Calculated properties

According to r2SCAN with HSE06 band edges, Pt on Al's site in zinc-blende AlP in F-43m (in the growth that favours it most, with chemical potentials relative to the elements of -1.29 eV for Pt and -0.95 eV for Al) (remark: not checked against measurements) has a formation energy at the VBM for charge state +2 of 1.91 eV, a formation energy at the VBM for charge state +1 of 2.12 eV, a formation energy at the VBM for charge state 0 of 2.98 eV, a formation energy at the VBM for charge state -1 of 4.29 eV, a formation energy at the VBM for charge state -2 of 6.51 eV and a formation energy ΔE_f with the Fermi level at the center of the bandgap of 2.98 eV.

According to r2SCAN with HSE06 band edges, Au_i in HfZrO4 in P-1 (atomically ordered alloy, growth limit most favourable to defect formation, gold chemical potential of 0 eV measured from the element) (remark: a lower state may be missing; an unsure finite-size correction; not checked against measurements) has a formation energy at the VBM for charge state +3 of -1.46 eV.

At the r2SCAN with HSE06 band edges + a polaron self-interaction correction level, Ca_Ge in argutite (GeO2) (best-case growth conditions for incorporation, μ_Ca = -6.25 eV and μ_Ge = -3.25 eV with the elemental standard states as zero) (remark: not checked against measurements) shows a formation energy at the VBM for charge state -1 of 7.12 eV.

According to r2SCAN with HSE06 band edges, La_Si in Si2CN4 in Aea2 (at chemical potentials of -5.03 eV (La) and -2.98 eV (Si) with respect to the elemental reference phases) (remark: the host itself is unstable; the chemical potentials are unsure; not converged with the cell's size; an unsure finite-size correction; not checked against measurements) has a formation energy at the VBM for charge state +3 of 3.14 eV.

According to r2SCAN with HSE06 band edges, Cd_Li in ferroelectric LiTaO3 (best-case growth conditions for incorporation, μ_Cd = 0 eV and μ_Li = -2.36 eV with the elemental standard states as zero) (remark: not checked against measurements) has a formation energy at the VBM for charge state +1 of -3.02 eV and a formation energy ΔE_f with the Fermi level at the center of the bandgap of -0.30 eV.

According to hybrid DFT (HSE06), Cu on La's site in hexagonal La2O3 in P-3m1 (with the pure elements as reservoirs) (remark: not converged with the cell's size; a hybrid suits this metal reservoir poorly; not checked against measurements) has a formation energy at the VBM for charge state +4 of 5.06 eV.

According to r2SCAN with HSE06 band edges, Ge_Ga in GaAl3P4 in P-43m (chemically ordered alloy, growth conditions giving the lowest formation energy, Δμ(Ge) = 0 eV, Δμ(Ga) = -1 eV with respect to elemental Ge and Ga) (remark: not checked against measurements) has a formation energy at the VBM for charge state +1 of -1.13 eV, a formation energy at the VBM for charge state -1 of 3.28 eV and a formation energy ΔE_f with the Fermi level at the center of the bandgap of 0.02 eV.

At the hybrid DFT (HSE06) level, a Bi-on-Al substitution in magnesium aluminum oxide spinel in Fd-3m (Δμ_i = 0 for all elements, relative to the elemental phases) (remark: not checked against measurements) shows a formation energy at the VBM for charge state -3 of 27.48 eV.